DFT results

HfO40Sn15Zn8 in Cm, No. 8 was studied in r²SCANh, where its bandgap calculated with spin–orbit coupling (SOC) equals 2.76 eV, its crystal density equals 6.25 g/cm³ and its decomposition energy (negative if stable) equals 88 meV/atom. BaNb36O96Sr5 in C2, No. 5 was studied in hybrid DFT (HSE06), where its bandgap calculated with spin–orbit coupling (SOC) equals 3.37 eV. O48Sn8Ti15Zr in C2, No. 5 was studied in r²SCANh, where its bandgap calculated with spin–orbit coupling (SOC) equals 3.30 eV, its crystal density equals 5.42 g/cm³ and its decomposition energy (negative if stable) equals 61 meV/atom. RaPb7Zr4Ti4O24 in Fmm2 was studied in r²SCANh, where its bandgap calculated with spin–orbit coupling (SOC) equals 3.28 eV, its crystal density equals 8.00 g/cm³ and its decomposition energy (negative if stable) equals 36 meV/atom.